Computed values

RPBE gives Si diffusion along the Σ13 (431)[-111] symmetric tilt grain boundary in bcc W (remark: the same calculation in r2SCAN missed its lab check) an Arrhenius activation energy for diffusion along [-111], including any point-defect formation term of 1.45 eV, an Arrhenius activation energy for diffusion along [2-57], including any point-defect formation term of 3.60 eV, a change in diffusion activation energy from bulk to boundary (direction of lowest activation energy) of -3.24 eV and a lowest grain-boundary diffusion activation energy relative to bulk, including the segregation energy of -4.32 eV.
DFT-PBEsol predicts that Mo diffusion along the Σ13 (31-40)[0001] symmetric tilt grain boundary in hcp Ru (remark: the same calculation in r2SCAN missed its lab check) has an Arrhenius activation energy for diffusion along [0001], including any point-defect formation term of 3.27 eV, an Arrhenius activation energy for diffusion along [5-720], including any point-defect formation term of 3.29 eV, a change in diffusion activation energy from bulk to boundary (direction of lowest activation energy) of -2.28 eV and a lowest grain-boundary diffusion activation energy relative to bulk, including the segregation energy of -2.72 eV.
RPBE gives Al diffusion along the Σ13 (431)[-111] symmetric tilt grain boundary in fcc Cu (remark: the same calculation in r2SCAN missed its lab check) an Arrhenius activation energy for diffusion along [-111], including any point-defect formation term of 1.19 eV and an Arrhenius activation energy for diffusion along [2-57], including any point-defect formation term of 1.27 eV.
RPBE predicts that Cl diffusion along the Σ7 (321)[-111] symmetric tilt grain boundary in fcc Rh (remark: the same calculation in r2SCAN missed its lab check) has an Arrhenius activation energy for diffusion along [-111], including any point-defect formation term of 1.58 eV, an Arrhenius activation energy for diffusion along [1-45], including any point-defect formation term of 1.71 eV, a change in diffusion activation energy from bulk to boundary (direction of lowest activation energy) of -1.02 eV and a lowest grain-boundary diffusion activation energy relative to bulk, including the segregation energy of -2.47 eV.
RPBE predicts that C diffusion in bulk Ir (remark: the same calculation in r2SCAN missed its lab check) has a diffusion activation energy Q, including any defect formation of 1.49 eV.
DD-PBE0 predicts that Si self-diffusion along the Σ19 (331)[1-10] symmetric tilt grain boundary in diamond-cubic Si (charge 0) (remark: not checked against measurements) has an Arrhenius activation energy for diffusion along [1-10], including any point-defect formation term of 2.89 eV and an Arrhenius activation energy for diffusion along [11-6], including any point-defect formation term of 3.95 eV.
DFT-PBEsol predicts that C diffusion along the coincidence interface of Cu(001) with TiN(001) (matched at 13:9 surface cells, rotated by 33.7°, TiN strained by 1.5% and 1.5%) (remark: the same calculation in r2SCAN missed its lab check; an idealized interface) has an Arrhenius activation energy for diffusion along [110], including any point-defect formation term of 1.19 eV, an Arrhenius activation energy for diffusion along [-110], including any point-defect formation term of 1.19 eV, a change in diffusion activation energy from bulk to boundary (direction of lowest activation energy) of 0.00 eV and a lowest grain-boundary diffusion activation energy relative to bulk, including the segregation energy of -1.27 eV.
RPBE gives interphase-boundary diffusion of P along coincidence-matched Cu(111)/β-Si<sub>3</sub>N<sub>4</sub>(0001) (matched at 9:1 surface cells, rotated by 0°, Si3N4 strained by -0.3% and -0.3%) (remark: the same calculation in r2SCAN missed its lab check; an idealized interface) an Arrhenius activation energy for diffusion along [-101], including any point-defect formation term of 1.23 eV and an Arrhenius activation energy for diffusion along [1-21], including any point-defect formation term of 1.23 eV.
RPBE gives S diffusion along the coincidence interface of Mo(001) with TiN(001) (matched at 8:9 surface cells, rotated by 45°, TiN strained by -0.7% and -0.7%) (remark: the same calculation in r2SCAN missed its lab check; an idealized interface) an Arrhenius activation energy for diffusion along [010], including any point-defect formation term of 1.77 eV, an Arrhenius activation energy for diffusion along [-100], including any point-defect formation term of 1.77 eV, a change in diffusion activation energy from bulk to boundary (direction of lowest activation energy) of -0.97 eV and a lowest grain-boundary diffusion activation energy relative to bulk, including the segregation energy of -3.43 eV.
DFT-PBEsol predicts that O diffusion along the coincidence interface of Cu(111) with C-terminated 3C-SiC(-1-1-1) (matched at 13:9 surface cells, rotated by 13.9°, SiC strained by -1.4% and -1.4%) (remark: the same calculation in r2SCAN missed its lab check; an idealized interface) has an Arrhenius activation energy for diffusion along [-101], including any point-defect formation term of 1.63 eV, an Arrhenius activation energy for diffusion along [1-21], including any point-defect formation term of 1.63 eV, a change in diffusion activation energy from bulk to boundary (direction of lowest activation energy) of 1.06 eV and a lowest grain-boundary diffusion activation energy relative to bulk, including the segregation energy of -0.07 eV.
RPBE gives Si migration along a Σ3 [1-10](112) symmetric tilt boundary of bcc-Mo (remark: the same calculation in r2SCAN missed its lab check) an Arrhenius activation energy for diffusion along [1-10], including any point-defect formation term of 3.62 eV, an Arrhenius activation energy for diffusion along [11-1], including any point-defect formation term of 3.54 eV, a change in diffusion activation energy from bulk to boundary (direction of lowest activation energy) of -0.24 eV and a lowest grain-boundary diffusion activation energy relative to bulk, including the segregation energy of -0.42 eV.
RPBE gives N diffusion along the coincidence interface of Cu(111) with Ta-terminated WC-type TaN(0001) (matched at 4:3 surface cells, rotated by 30°, TaN strained by -0.6% and -0.6%) (remark: the same calculation in r2SCAN missed its lab check; an idealized interface) an Arrhenius activation energy for diffusion along [-101], including any point-defect formation term of 0.72 eV, an Arrhenius activation energy for diffusion along [1-21], including any point-defect formation term of 0.72 eV, a change in diffusion activation energy from bulk to boundary (direction of lowest activation energy) of -0.14 eV and a lowest grain-boundary diffusion activation energy relative to bulk, including the segregation energy of -2.90 eV.